Calculated properties

the gas-phase dissociative ionization e⁻ + B(NMe2) → B⁺ + NMe2 + 2 e⁻ by CCSD(T)//ωB97X-D3(BJ) (remark: not checked against measurements) -> thermochemical onset at 0 K 13.37 eV
H⁺ fragment ion production via e⁻ + (CF₃)₂CHOH → CF₃CH(O)CF₃ + H⁺ + 2e⁻ in the gas phase, parent molecule: hexafluoroisopropanol by CCSD(T)//ωB97X-D3(BJ) -> thermochemical onset at 0 K 18.31 eV
gas-phase dissociative electron attachment e⁻ + InMe(OH) → In(OH)⁻ + CH3 by PBE0-D3(BJ)//ωB97X-D3(BJ) (remark: not checked against measurements) -> thermochemical onset at 0 K 0.54 eV
the gas-phase dissociative electron attachment e⁻ + SiOCl → SiCl⁻ + O by PBE0-D3(BJ)//ωB97X-D3(BJ) (remark: not checked against measurements) -> thermochemical onset at 0 K 4.18 eV
gas-phase electron-impact dissociative ionization e + RuO(OH)₂ → Ru(OH)₂⁺ + O + 2e by B2GP-PLYP-D3(BJ)//ωB97X-D3(BJ) (remark: not checked against measurements; a ground state's spin is unsure) -> thermochemical onset at 0 K 13.54 eV
the gas-phase dissociative ionization e⁻ + WO2(NH2) → WO2 + NH2⁺ + 2 e⁻ by B2GP-PLYP-D3(BJ)//ωB97X-D3(BJ) (remark: not checked against measurements) -> thermochemical onset at 0 K 15.74 eV
Mo(CO)₃⁻ + Cl dissociation channel of electron attachment to an isolated MoCl(CO)₃ molecule by PBE0-D3(BJ)//ωB97X-D3(BJ) (remark: not checked against measurements) -> thermochemical onset at 0 K 2.33 eV
gas-phase dissociative electron attachment e⁻ + WO2(OMe) → WO2 + OCH3⁻ by PBE0-D3(BJ)//ωB97X-D3(BJ) (remark: not checked against measurements) -> thermochemical onset at 0 K 3.43 eV
the gas-phase dissociative electron attachment e⁻ + SnClBr3 → SnBr3⁻ + Cl by ωB97M-V//ωB97X-D3(BJ) (remark: not checked against measurements) -> thermochemical onset at 0 K -0.53 eV
electron ionization of gaseous GaCl(NH₃) with neutral loss of GaCl to leave NH₃⁺ and 2 free electrons by ωB97M-V//ωB97X-D3(BJ) (remark: not checked against measurements) -> thermochemical onset at 0 K 10.50 eV
gas-phase ion-pair formation e⁻ + BBr3(py) → BBr2(py)⁺ + Br⁻ + e⁻, py: pyridine by ωB97M-V//ωB97X-D3(BJ) (remark: not checked against measurements) -> thermochemical onset at 0 K 5.75 eV
the gas-phase dissociative ionization e⁻ + FeS → Fe⁺ + S + 2 e⁻ by PBE0-D3(BJ)//ωB97X-D3(BJ) (remark: not checked against measurements; a ground state's spin is unsure) -> thermochemical onset at 0 K 11.04 eV
F⁺ fragment ion production via e⁻ + BeF₂ → BeF + F⁺ + 2e⁻ in the gas phase by CCSD(T)//ωB97X-D3(BJ) (remark: not checked against measurements) -> thermochemical onset at 0 K 24.59 eV
the gas-phase dissociative ionization e⁻ + Mo(CO)4(NMe3) → Mo(CO)4 + NMe3⁺ + 2 e⁻ by r²SCAN-D4//ωB97X-D3(BJ) (remark: not checked against measurements) -> thermochemical onset at 0 K 8.90 eV
gas-phase dissociative ionization e⁻ + Ta(tBu)F4 → Ta(tBu)F3 + F⁺ + 2 e⁻ by ωB97M-V//ωB97X-D3(BJ) (remark: not checked against measurements) -> thermochemical onset at 0 K 23.50 eV
gas-phase DEA pathway of WF(OH) with WF⁻ as the ionic fragment and OH as the neutral fragment by r²SCAN-D4//ωB97X-D3(BJ) (remark: not checked against measurements; a ground state's spin is unsure) -> thermochemical onset at 0 K 3.98 eV